Computed values

Q: What does LAK give for Cu substituting for Zn in CdZn2S2Te (Imm2) (25% Cu) (remark: doubtful)?
A: The net spin moment of the cell is 0.405 μB and the largest spin moment on one atom is 0.112 μB.